{"compound": "O* on Ru(0001) in the presence of 1.9 adsorbed Me-amd per nm²", "system": "1.59 nm² cell, Me-amd: N,N'-dimethylacetamidinate", "method": "rev-vdW-DF2", "q_Bader(ads) [e]": -0.89, "change in surface work function after adsorption [eV]": 0.00, "maximum harmonic vibrational wavenumber of the adsorbate [1/cm]": 467}
{"compound": "Si(100)-2×1 surface saturated with H–Si–Si–NH2 dimers, all oriented the same way within a row", "system": "Si atom (in ClH2Si; bonded to 2 H and Cl, and to N of the surface) of the adsorbed product of the step N-H* + SiH2Cl2 → N-SiH2Cl* + HCl, coverage 0.85 per nm²", "method": "HSE06 ΔSCF on r²SCAN+rVV10 geometries", "remark": "not checked against measurements; the product may have lower forms", "Si 2p3/2 core-level shift (CLS) referenced to Si with 2 H and 2 Cl neighbors in the free SiH2Cl2 molecule [eV]": -2.85}
{"compound": "β-gallium oxide", "space_group": "#12", "system": "Sn_{Ga}-Fe_{Ga} complex, charge +1, spin 5/2, on the Ga site with 6 O at a mean 2.00 Å and the Ga site with 6 O at a mean 2.00 Å, about C1 symmetry, nucleus: Fe with 6 O at 1.93 to 2.18 Å, part of the defect and with the most spin", "method": "HSE06 hybrid DFT", "remark": "transition-metal guests' couplings missed their lab check; the orbital term is left out, and may be large", "principal component of the ⁵⁷Fe hyperfine tensor (smallest in absolute value) [MHz]": -20.4, "⁵⁷Fe hyperfine principal value of intermediate magnitude [MHz]": -20.7, "⁵⁷Fe hyperfine A-tensor principal value (largest in magnitude) [MHz]": -20.8, "core-electron contribution to the iron-57 contact hyperfine constant [MHz]": -29.9}
{"compound": "aqueous-phase HF attack cleaving the B–O linkage of a B(OH)2-OSi(OH)3 cluster representing borosilicate glass", "system": "no further explicit waters, etchant at 1 mol/L, associative path", "method": "r²SCAN-D4/SMD//B3LYP-D4", "remark": "this method missed its lab check", "free energy of the pre-reaction complex with respect to the isolated reactants at 25 °C [kJ/mol]": 1.8, "free energy of intermediate 1 (adduct) at 25 °C with respect to the separated reactants [kJ/mol]": 66.2, "ΔG‡(TS2, H transfer) measured from the separated reactants at 25 °C [kJ/mol]": 82.5, "ΔG of the second intermediate vs. separated reactants (adduct, 25 °C) [kJ/mol]": 0.5, "relative Gibbs energy of TS3 (B-O scission and H transfer, 25 °C, separated reactants = 0) [kJ/mol]": 91.3, "ΔG of the product complex vs. separated reactants (25 °C) [kJ/mol]": -11.5}
{"compound": "substitutional P on a Cu site at the metastable Al-terminated θ-CuAl2(001)/Ta-terminated WC-type TaN(0001) coincidence interface", "system": "one solute atom per 1.08 nm², matched at 3:15 surface cells, rotated by 15°, TaN strained by 0.1% and -3.7%", "method": "RPBE", "remark": "the same calculation in r2SCAN missed its lab check; an idealized interface, with no sites tried inside the TaN; the clean interface may be only metastable; the fracture surfaces are metastable; a lower, rearranged form isn't counted; the conductor would break within itself first", "Rice-Wang change in cleavage work per impurity atom (negative when embrittling), impurity left on the CuAl2 side of the cleaved interface [eV]": -0.38}
{"compound": "amorphous gallium-zinc oxide (1:2 Ga:Zn)", "system": "H atom (neighbours Ga at 1.55 Å (which has 3 O), Zn at 1.89 Å (3 O); nearest O at 2.32 and 2.70 Å; H at 2.15 Å) at an O vacancy holding two H (charge 0; as two H on metals; the missing O was bonded to 2 Ga and 1 Zn; nearest metals Zn at 1.7 Å, Ga at 2.3 Å, Ga at 2.3 Å, Zn at 3.4 Å and Ga at 3.4 Å)", "method": "LAK on r²SCAN geometries", "remark": "such values missed their lab check, which had only other elements; a learned potential made the glass", "nuclear quadrupole coupling constant C_Q of ²H [MHz]": 0.084, "asymmetry parameter η of the electric field gradient tensor": 0.27}
{"compound": "zeta-niobium pentoxide", "system": "W_{i} defect", "method": "DD-RSH-CAM", "remark": "a lower state may be missing; an unsure finite-size correction; the guest may have taken a host atom's site; this method missed its lab check on levels", "300 K emission peak width (FWHM) for capture of a VBM hole by the +5 charge state [eV]": 0.83}
{"compound": "amorphous indium gallium zinc oxide with an atomic ratio of In:Ga:Zn = 2:1:1", "system": "In atom (bonded to 6 O; to 5 O without the defect; 3.57 Å from the defect) at an O vacancy with one H 2.6 Å away (charge -1; as H on metal; the missing O was bonded to 2 In and 2 Zn; the metals nearest to the vacant site are Zn at 1.6 Å, In at 1.9 Å, In at 2.1 Å, Zn at 2.5 Å and Zn at 3.5 Å)", "method": "HSE06 on r²SCAN geometries", "remark": "such values missed their lab check, which had only other elements; a learned potential made the glass; metals trap two of the electrons, and in HSE06 such forms are almost never as stable as charge +1; the sign means little, as η is near 1", "nuclear quadrupole interaction constant C_Q(¹¹⁵In) [MHz]": 131}
{"compound": "hafnium silicate (HfSiO4)", "space_group": "#141", "system": "Y_{Hf}-P_{Si} complex, charge -1, spin 1/2, about C1 symmetry, nucleus: P with 4 O at 1.58 to 1.68 Å, part of the defect and with the most spin", "method": "PBEsol on HSE06 geometries", "remark": "this charge is never the stable one", "net unpaired spin inside the atomic Voronoi polyhedron [electrons]": 0.447}
{"compound": "Zn substituting for Hf near the a-HfO2/a-InGaZn4O7 interface", "system": "1.9 Å into the amorphous HfO2 from interface 2, at a site bonded to 8 O, Fermi level at the VBM of amorphous InGaZn4O7, against hcp Zn and hcp Hf", "method": "HSE06 hybrid DFT", "remark": "one site in one model; a charge may be bound only by the small cell; a hybrid's energy for a metal is a doubtful reference; not checked against measurements", "defect formation energy E_f for q = -1 [eV]": 11.13}
{"compound": "gaseous RhCp(thf)", "system": "name: (cyclopentadienyl)(tetrahydrofuran)rhodium", "method": "binary-encounter-Bethe (BEB) theory on G0W0 levels//ωB97X-D3(BJ)", "remark": "not checked against measurements", "total EI cross section (50 eV) [Å²]": 33.2, "total EI cross section (70 eV) [Å²]": 34.7, "total EI cross section (100 eV) [Å²]": 33.6, "total EI cross section (200 eV) [Å²]": 26.7, "total EI cross section (500 eV) [Å²]": 15.7, "total EI cross section (1000 eV) [Å²]": 9.53}
{"compound": "gas-phase pre-insertion complex of MoBr4 and SiF2 leading to Mo(SiBrF2)Br3", "system": "triplet", "method": "ωB97X-D3(BJ)", "S − ΣS(free reactants) at 298 K, 1 bar [J/(mol K)]": -146.8, "d(Mo–F) of the additional bond between the reactants [angstrom]": 2.30, "Mayer bond order (MBO) of the additional Mo–F bond linking the reactants": 0.20, "net charge of the first reactant fragment from Hirshfeld population analysis [e]": 0.05, "excess of spin-up over spin-down electrons on the first reactant's atoms": 1.96}